First-principles data

crystal, system, functional, remark, result
gas-phase reaction Mo(CO)5 + B(OH)(OSiH3)2 → MoH(OB(OSiH3)2)(CO)5, second reactant: a molecular model of boron's hydroxyl; surface modeled: silica, r2SCAN-D4//ωB97X-D3(BJ), not checked against measurements; the product's new H bridges the metal and a ligand's carbon, 298 K reaction enthalpy 21.8 kJ/mol
gas-phase reaction Zr(NMe2)4 + HF → ZrF(NMe2)3 + HNMe2, -, ωB97M-V//PBE0-D3(BJ), not checked against measurements, ΔH_298K for the reaction -122.8 kJ/mol; reaction Gibbs free energy at 298 K and 1 bar -131 kJ/mol; reaction Gibbs free energy at 500 K and 1 bar -137 kJ/mol; reaction Gibbs free energy at 700 K and 1 bar -143 kJ/mol
gas-phase silyl group transfer between Sn(CH3)4 and SiH4 producing Sn(SiH3)(CH3)3 and CH4, -, PBE0-D3(BJ)//ωB97X-D3(BJ), not checked against measurements, 298 K reaction enthalpy -49.2 kJ/mol
gas-phase reaction SiH3OH → SiH2O + H2, -, rev-vdW-DF2//PBE0-D3(BJ), not checked against measurements, ΔH_298K of reaction 160.4 kJ/mol
gas-phase reaction CH3C(NH)NH2 → CH3CN + NH3, -, r2SCAN-D4//PBE0-D3(BJ), not checked against measurements, ΔH_298K of reaction 49.2 kJ/mol
the gas-phase reaction GeMe3(NEt2) → GeHMe3 + EtN=CHMe, -, ωB97M-V//PBE0-D3(BJ), not checked against measurements, ΔH_298K for the reaction 81.4 kJ/mol; reaction Gibbs free energy at 298 K and 1 bar 29 kJ/mol; reaction Gibbs free energy at 500 K and 1 bar -8 kJ/mol; reaction Gibbs free energy at 700 K and 1 bar -46 kJ/mol
the gas-phase reaction SiCl3(NEt2) → SiHCl3 + EtN=CHMe, -, ωB97M(2)//PBE0-D3(BJ), not checked against measurements, ΔH_298K for the reaction 150.7 kJ/mol
gas-phase abstraction Rh(C2H4)2(acac) + OH → Rh(CH3C(O)CHC(CH2)O)(C2H4)2 + H2O, acac: acetylacetonate, PBE0-D3(BJ)//ωB97X-D3(BJ), the same calculation in ωB97M-V missed its lab check on transition metals' reaction enthalpies, 298 K reaction enthalpy -98.5 kJ/mol
gas-phase oxidative addition of HI to RhCl(PF3) to form RhHClI(PF3), -, PW6B95-D3(BJ)//ωB97X-D3(BJ), the same calculation in ωB97M-V missed its lab check on transition metals' reaction enthalpies, 298 K reaction enthalpy -156.3 kJ/mol
gas-phase reaction Ti(iBu)4 → TiH(iBu)3 + Me2C=CH2, -, ωB97M-V//PBE0-D3(BJ), not checked against measurements, ΔH_298K for the reaction 120.0 kJ/mol; reaction Gibbs free energy at 298 K and 1 bar 69 kJ/mol; reaction Gibbs free energy at 500 K and 1 bar 31 kJ/mol; reaction Gibbs free energy at 700 K and 1 bar -7 kJ/mol
the gas-phase reaction Al(CH2CHCH2)(C2H5)2 → Al(CH2CHCH2)(C2H5) + C2H5, -, r2SCAN-D4//PBE0-D3(BJ), not checked against measurements, ΔH_298K of reaction 272.3 kJ/mol
vapor-phase reaction of the acetylacetonate complex Rh(acac) with H2 yielding RhH2(acac), acac: acetylacetonate, ωB97M-V//ωB97X-D3(BJ), "this method missed its lab check on transition metals' reaction enthalpies; a ground state's spin is unsure; a species has a lower, rearranged form", 298 K reaction enthalpy -64.7 kJ/mol; reaction free energy ΔG at 100 °C and 1 bar -18.7 kJ/mol; reaction free energy ΔG at 200 °C and 1 bar -6.2 kJ/mol; reaction free energy ΔG at 300 °C and 1 bar 6.4 kJ/mol; reaction free energy ΔG at 400 °C and 1 bar 19.0 kJ/mol
gas-phase reaction Co(CH2CHCH2)(CO)3 → Co(CO)3 + CH2CHCH2, -, PBE0-D3(BJ), not checked against measurements, ΔH_298K of reaction 205.0 kJ/mol; reaction entropy at 298 K and 1 bar 193 J/(mol K)
gas-phase silyl group transfer between NbF5 and SiH2Cl2 producing Nb(SiHCl2)F4 and HF, -, CCSD(T)//ωB97X-D3(BJ), not checked against measurements, 298 K reaction enthalpy 157.5 kJ/mol
gas-phase reaction IrH(PF3)4 + NH3 → Ir(NH2)(PF3)4 + H2, -, ωB97M-V//PBE0-D3(BJ), "not checked against measurements; a species has a lower, rearranged form", ΔH_298K for the reaction 130.3 kJ/mol; reaction Gibbs free energy at 298 K and 1 bar 138 kJ/mol; reaction Gibbs free energy at 500 K and 1 bar 143 kJ/mol; reaction Gibbs free energy at 700 K and 1 bar 146 kJ/mol
exchange reaction NbF5(g) + SiCl4(g) → NbClF4(g) + SiCl3F(g), -, PW6B95-D3(BJ)//ωB97X-D3(BJ), not checked against measurements, 298 K reaction enthalpy -25.3 kJ/mol
gas-phase reaction Co(iPr-dad)2 → Co(iPr-dad) + iPr-dad, "iPr-dad: 1,4-diisopropyl-1,4-diazabutadiene", PBE0-D3(BJ), not checked against measurements; a ground state's spin is unsure, ΔH_298K of reaction 324.0 kJ/mol; reaction entropy at 298 K and 1 bar 236 J/(mol K)
gas-phase reaction Cu(hfac)2 → Cu(CF3C(O)CHCO)(hfac) + CF3, hfac: hexafluoroacetylacetonate, ωB97M-V//PBE0-D3(BJ), not checked against measurements, ΔH_298K of reaction 305.7 kJ/mol
gas-phase reaction Hf(CH3)2Cp2 → Hf(CH3)Cp2 + CH3, -, ωB97M-V//PBE0-D3(BJ), not checked against measurements, ΔH_298K of reaction 288.7 kJ/mol
gas-phase silyl group transfer between SiH(CH3)3 and SiH4 producing CH3SiH(CH3)SiH3 and CH4, -, PW6B95-D3(BJ)//ωB97X-D3(BJ), not checked against measurements, 298 K reaction enthalpy -1.8 kJ/mol
the gas-phase reaction Ti(OMe)4 + NH3 → Ti(NH2)(OMe)3 + MeOH, -, ωB97M-V//PBE0-D3(BJ), not checked against measurements, ΔH_298K for the reaction 64.4 kJ/mol; reaction Gibbs free energy at 298 K and 1 bar 59 kJ/mol; reaction Gibbs free energy at 500 K and 1 bar 53 kJ/mol; reaction Gibbs free energy at 700 K and 1 bar 46 kJ/mol
gas-phase silyl group transfer between Si(CH3)4 and Si2H6 producing CH3Si(CH3)2SiH3 and SiH3CH3, -, ωB97M-V//ωB97X-D3(BJ), not checked against measurements, 298 K reaction enthalpy 9.2 kJ/mol; reaction free energy ΔG at 100 °C and 1 bar 2.7 kJ/mol; reaction free energy ΔG at 200 °C and 1 bar 1.3 kJ/mol; reaction free energy ΔG at 300 °C and 1 bar 0.1 kJ/mol; reaction free energy ΔG at 400 °C and 1 bar -1.0 kJ/mol
gas-phase silyl group transfer between SiHCl3 and Si2H6 producing SiH3SiCl3 and SiH4, -, PBE0-D3(BJ)//ωB97X-D3(BJ), not checked against measurements, 298 K reaction enthalpy -2.9 kJ/mol
gas-phase reaction Zr(N(CH3)2)3Cp → ZrH(N(CH3)2)2Cp + CH3NCH2, -, ωB97M(2)//PBE0-D3(BJ), not checked against measurements, ΔH_298K of reaction 179.5 kJ/mol